[HSE06 on r2SCAN geometries] amorphous Ga-Zn-O with Ga:Zn = 1:5, Zn atom (bonded to 4 O; 2.33 Å from the defect) at interstitial H (charge -1; as a hydroxyl; nearest metals Zn at 2.3 Å, Zn at 2.4 Å, Zn at 2.5 Å, Ga at 2.5 Å and Zn at 2.7 Å) (remark: such values missed their lab check; a learned potential made the glass; metals trap two of the electrons, and in HSE06 such forms are almost never as stable as charge +1; includes a lasting rearrangement of the glass): ⁶⁷Zn quadrupolar coupling constant C_Q = 15.8 MHz
[LAK on r2SCAN geometries] amorphous Ga-Zn-O with Ga:Zn = 1:1, Zn atom (bonded to 4 O; 3.65 Å from the defect) (the lower in coupling of 2 such) at interstitial H (charge +1; as a hydroxyl; nearest metals Ga at 2.4 Å, Zn at 2.4 Å, Ga at 3.0 Å, Zn at 3.1 Å and Zn at 3.5 Å) (remark: such values missed their lab check; a learned potential made the glass): ⁶⁷Zn quadrupolar coupling constant C_Q = -31.3 MHz
[HSE06 on r2SCAN geometries] amorphous In-Ga-Zn-O (In:Ga:Zn = 2:1:3), Zn atom (bonded to 4 O; 3.35 Å from the defect) at an O vacancy holding two H (charge +2; as one H on metal and a hydroxyl; the missing O was bonded to 4 In; nearest metals In at 2.2 Å, In at 2.2 Å, In at 2.5 Å, Zn at 3.0 Å and In at 3.1 Å) (remark: such values missed their lab check; a learned potential made the glass; includes a lasting rearrangement of the glass): ⁶⁷Zn quadrupolar coupling constant C_Q = 20.5 MHz
[r²SCAN] amorphous Ga-Zn-O with Ga:Zn = 1:2, Zn atom (neighbours O at 1.95, 2.00 and 2.32 Å; H at 1.56 Å; nearest metal Zn at 2.77 Å; 1.56 Å from the defect) at an O vacancy holding one H (charge -1; as H on metal; the missing O was bonded to 1 Ga and 2 Zn; nearest metals Zn at 1.5 Å, Ga at 1.6 Å, Zn at 1.9 Å, Ga at 3.2 Å and Zn at 3.2 Å) (remark: such values missed their lab check; a learned potential made the glass; metals trap two of the electrons, and in HSE06 such forms are almost never as stable as charge +1; the sign means little, as η is near 1): ⁶⁷Zn quadrupolar coupling constant C_Q = 35.5 MHz, quadrupolar asymmetry parameter ηQ = 0.98